When MeOH adsorbed on amorphous SiO2 with 4.1 Si-CH3 per nm² (coverage 0.69 × 10¹⁴ cm⁻², molecular state) is calculated with r2SCAN+rVV10 (remark: one small patch, and a learned potential made the glass), the deformation energy of the surface is 0.01 eV, the deformation energy of the adsorbate is 0.01 eV, the interaction energy of the deformed adsorbate and surface is -0.45 eV, the nonlocal dispersion term of the adsorption energy is -0.19 eV, the zero-point energy change on adsorption is 0.04 eV and the highest harmonic wavenumber of the adsorbate is 3751 cm-1.
When the NO adsorption complex on OH-covered amorphous HfO₂, with 6.7 OH groups/nm² (coverage 0.84 × 10¹⁴ cm⁻², molecular state) is calculated with r2SCAN+rVV10 (remark: one small patch, and a learned potential made the glass), the deformation energy of the surface is 0.03 eV, the deformation energy of the adsorbate is 0.00 eV, the interaction energy of the deformed adsorbate and surface is -0.48 eV, the nonlocal dispersion term of the adsorption energy is -0.18 eV, the zero-point energy change on adsorption is 0.04 eV and the highest harmonic wavenumber of the adsorbate is 1924 cm-1.